Calculated properties

Formula & Symmetry & Case & Theory & Remark & Result \\
\hline
α-cristobalite SiO2(101) with 4.9 single silanols per nm² & - & Mo atom (in C8H20MoN3; bonded to 3 N, and to O of the surface) of the adsorbed product of the step O-Mo(NtBu)2(NMe2)* + NH3 → O-Mo(NtBu)2(NH2)* + HNMe2 (earlier: Mo(NtBu)2(NMe2)2 binds at O-H and loses NMe2 as HNMe2), coverage 0.61 per nm² & r2SCAN ΔSCF on r2SCAN+rVV10 geometries & its lab check passed, but had no case like this; its calibration, in a metal, may not carry over; the product may have lower forms; less sure for a transition metal in a compound & Mo 3d5/2 BE (vs. E_vac of the adsorbate-free surface, one-point calibration to experiment) 236.52 eV \\
NiSi(111), Ni/Si-terminated: cyclo[C(CH2CH3)CH2CH2CH2CH2]* → cyclo[C(CH2CH3)CH2CH2CH2CH]* + H* & - & - & optB88-vdW//rev-vdW-DF2 & the same calculation in rev-vdW-DF2 missed its lab check & E_a from the adsorbed reactant 1.38 eV \\
(0001)-oriented α-Al2O3 with a hydroxylated surface, 15.3 bridge-bonded OH per nm² & - & reaction O-H* + O-ZnEt* → (O)2Zn* + C2H6 (later ligand exchange; following O-H* + ZnEt2 → O-ZnEt* + C2H6; the grafted Zn is bonded to one O and two OH of the surface), 1.37 nm² cell & r2SCAN+rVV10 & - & ZPE correction to the barrier -0.15 eV; ZPE contribution to the reaction energy, taken to the separated products -0.04 eV \\
adsorbed CCH2CH2CH(O)CHC on Ru(0001) & - & - & rev-vdW-DF2 & this method missed its lab check & formation energy relative to CH4(g), H2O(g) and H2(g) 4.44 eV \\
the aqueous cleavage of the Si-Si bond of Si(OH)3-SiH3 (a cluster model of silicon) by HF2⁻ & - & 3 further explicit waters, etchant at 1 mol/L, associative path & ωB97M-V/C-PCM//B3LYP-D4 & this method missed its lab check & maximum Gibbs energy rise from the reactants or any minimum to a later transition state at 25 °C 48.9 kJ/mol; log10 of the pseudo-first-order Eyring rate constant per bond in s⁻¹ at 25 °C and 1 mol/L etchant 4.2 \\
gas-phase reaction AsH2(iBu) → AsH3 + Me2C=CH2 & - & - & ωB97M-V//PBE0-D3(BJ) & not checked against measurements & reaction enthalpy at 298 K 75.0 kJ/mol; G(products) − G(reactants) at 298 K and 1 bar 31 kJ/mol; G(products) − G(reactants) at 500 K and 1 bar 0.0 kJ/mol; G(products) − G(reactants) at 700 K and 1 bar -30 kJ/mol \\
β-silicon nitride & - & Si(N)–V(N), charge -3, spin 1/2, on the N site with 3 Si at a mean 1.74 Å and the N site with 3 Si at a mean 1.74 Å, about C1 symmetry, nucleus: Si with 4 N at 1.71 to 1.75 Å, 3.23 Å from the atom with the most spin & r2SCAN on HSE06 geometries & - & atomic spin population (Voronoi partitioning) 0.018 electrons \\
N on Se's site beside a vacancy of Se across the layer in free-standing monolayer 2H-WSe2 & - & - & r2SCAN+rVV10 & a lower bound, as the guest's own compounds aren't counted; not checked against measurements & neutral defect formation energy (W-rich, N from N2 gas) 1.76 eV; neutral defect formation energy (Se-rich, N from N2 gas) 3.38 eV \\
O-O dimer formed by self-trapped holes (peroxide, defect charge +2) in a-Ga2O3 & - & charge +2, as a peroxide ion, with O bonded to Ga at 1.93 Å, Ga at 1.97 Å, and O bonded to Ga at 1.93 Å, Ga at 2.05 Å & DFT-r2SCAN & a learned potential made the glass & r(O–O) 1.489 Å; highest harmonic frequency from a partial Hessian of the defect atoms only 861 cm⁻¹; average Bader charge of those O atoms -0.69 e \\
amorphous HfO2 film surface carrying 6.7 fluorine atoms per nm² & - & reaction Hf* + 4 F* + 2 HCOOH(g) → Hf vacancy + HfF2(HCOO)2(g) + 2 HF(g) at a top Hf atom (originally bonded to 5 F and 1 O), 1.19 nm² cell & ωB97M-V//r2SCAN+rVV10 & r2SCAN+rVV10 missed its lab check on which materials etch; one patch of a glass that a learned potential made; the surface is metastable, as it has a lower form & ΔE_overall per atom removed 4.71 eV \\
gaseous SnCl4(OMe2) & - & name: tetrachloro(dimethyl ether)tin & binary-encounter-Bethe (BEB) theory on Hartree-Fock orbitals with an ωB97M-V threshold & not checked against measurements & 12 eV total electron ionisation (EI) cross-section 0.218 Å²; 15 eV total electron ionisation (EI) cross-section 2.14 Å²; 20 eV total electron ionisation (EI) cross-section 7.19 Å²; 30 eV total electron ionisation (EI) cross-section 14.5 Å²; 50 eV total electron ionisation (EI) cross-section 20.6 Å²; 70 eV total electron ionisation (EI) cross-section 21.9 Å² \\
Mo(110) (clean surface) & - & bis(tert-butylimido)bis(dimethylamido)molybdenum adsorbed on a full inhibitor layer of trimethoxy(propyl)silane (bound by Si(nPr)(OMe)3 → SiC5H13O2* + CH2O* + ½ H2; 2.0 per nm²), less one molecule per cell,, 1.54 nm² cell & r2SCAN+rVV10 & it binds more strongly between the inhibitors & minimum H(molecule)–Mo(surface) distance 2.29 Å; vertical position of the precursor's Mo atom relative to the topmost non-hydrogen atom of the unperturbed layer, positive above 0.5 Å; Bader charge of the adsorbate -0.02 e \\
aqueous cleavage of the Si-O bond of Si(OCH3)2(CH2OC(O)(C(CH3)(=CH2)))-OCH3 by OH⁻ & - & 3 further explicit waters, etchant at 1 mol/L, associative path & r2SCAN-D4/SMD//B3LYP-D4 & this method missed its lab check; the change with temperature is unreliable & log10 of the pseudo-first-order Eyring rate constant per bond in s⁻¹ at 80 °C and 1 mol/L etchant 3.5 \\
gas-phase dissociative electron attachment e⁻ + Ge(allyl)Cl3 → GeCl3 + allyl⁻ & - & - & PBE0-D3(BJ)//ωB97X-D3(BJ) & not checked against measurements & thermochemical reaction threshold ΔE(0 K) 2.14 eV \\
ZrSi2 & Cmcm & randomly placed Si vacancies, 2.9 per 100 lattice sites, or 4% of the Si sites & DFT-PBEsol & - & density 4.94 g/cm³; relative volume difference from the pristine crystal with the same number of sites (uncertain by 0.5 percentage points or more) -0.5 % \\
gaseous BCl(AsH3) & - & name: (arsine)chloroboron & PBE0-D3(BJ)//ωB97X-D3(BJ) & not checked against measurements; the neutral has a lower form & vertical ionization energy 8.91 eV; adiabatic ionization potential 6.98 eV; AEA with rearrangement upon electron attachment 3.41 eV \\